reaction Ru(C2H5)Cp(CO)2* → RuCp(CO)2* + C2H5* on Ru(0001) precovered with 3.8 NH per nm², surface cell area 1.59 nm²
functional: harmonic transition-state theory on RPBE//rev-vdW-DF2
remark: may be too fast, as any rise to the separated fragments isn't counted
log10 of the reaction probability per collision from the gas (300 °C, if the layer doesn't block it): -14.7

dissociation of adsorbed C2H4 into adsorbed CH2CH and H on CH3C-precovered Rh(111) (6.0 CH3C per nm²), surface cell area 1.01 nm²
functional: harmonic transition-state theory on rev-vdW-DF2
remark: this method missed its lab check on clean surfaces' barriers; any barrier to entering the layer is left out
log10 of the reaction probability per collision from the gas (300 °C, if the layer doesn't block it): -0.7

N2H4(ads) → NH2NH(ads) + H(ads) on Ir(111) at a F precoverage of 13.6 nm⁻², surface cell area 1.03 nm²
functional: harmonic transition-state theory on optB88-vdW//rev-vdW-DF2
remark: the same calculation in rev-vdW-DF2 missed its lab check on clean surfaces' barriers; any barrier to entering the layer is left out
log10 of the reaction probability per collision from the gas (300 °C, if the layer doesn't block it): 0.0

the reaction NH3* → NH2* + H* on Mo(110) precovered with 12.5 CO per nm², 1.12 nm² cell
functional: harmonic transition-state theory on RPBE//rev-vdW-DF2
remark: any barrier to entering the layer is left out
log10 of the reaction probability per collision from the gas (300 °C, if the layer doesn't block it): -16.7